Simulation summary

BaSr3C8 (space group C2) | PBEsol (remark: doubtful) | hole mass (harmonic mean over directions): 2.903 m_e
SnPt3S8 (space group P-3m1) | rVV10 (remark: doubtful: the gap is so narrow that the bands may be inverted) | hole mass (harmonic mean over directions): 1.328 m_e
Gd6TeO12 (space group R-3) | LDA+U | hole mass (harmonic mean over directions): 1.806 m_e | largest spin moment on one atom: 6.856 μB
Bi2TaNbO8 (space group C2) | r2SCAN | hole mass (harmonic mean over directions): 0.719 m_e | highest zone-centre vibration of the computed cell: 762.0 cm⁻¹ | energy of mixing from BiNbO4 and BiTaO4 in the C2/c structure: 1.085 meV/atom
Na3Ir3Se5S (space group Cm) | LDA (remark: doubtful) | hole mass (harmonic mean over directions): 0.953 m_e
MgCd2ZnO4 (space group Amm2) | SG4 | hole mass (harmonic mean over directions): 0.270 m_e
BaAg2SiS3Se (space group P1) | LDA | hole mass (harmonic mean over directions): 0.407 m_e
K5H4Br (space group Immm) | PBEsol | hole mass (harmonic mean over directions): 2.750 m_e | shear modulus (Hill average): 9.58 GPa | Young's modulus (Hill average): 23.51 GPa | Poisson's ratio (Hill average): 0.227 | longitudinal speed of sound in a polycrystal: 3.861 km/s
B5N4P (space group I-4) | r2SCAN | hole mass (harmonic mean over directions): 0.543 m_e
LiCo2GaSe4 (space group I-42m) | SCAN+rVV10 (remark: doubtful) | hole mass (harmonic mean over directions): 1.863 m_e
Sr5Se4Te (space group I4/m) | PBEsol | hole mass (harmonic mean over directions): 0.392 m_e | shear modulus (Hill average): 27.31 GPa | Young's modulus (Hill average): 67.58 GPa | elastic constant C11: 92.77 GPa | elastic constant C12: 22.75 GPa
ordered ZnSe0.75Te0.25 (space group Cm) | PBEsol+D3 | hole mass (harmonic mean over directions): 0.280 m_e | shear modulus (Hill average): 22.32 GPa | Young's modulus (Hill average): 60.56 GPa | Poisson's ratio (Hill average): 0.357 | longitudinal speed of sound in a polycrystal: 4.219 km/s